Calculated properties

rev-vdW-DF2 gives the dissociation of adsorbed SiICH$_{3}$ to adsorbed CH$_{3}$ and SiI on Si-terminated HfSi(210) (lattice constants b < c < a) a length of the breaking C-Si bond in the transition state of 2.71 angstrom, a ν$_{imag}$ of the transition state (magnitude, slab frozen) of 151 cm⁻¹, a net Bader charge of the adsorbate at the transition state of -0.78 e and a zero-point energy correction to the forward activation energy of -0.08 eV.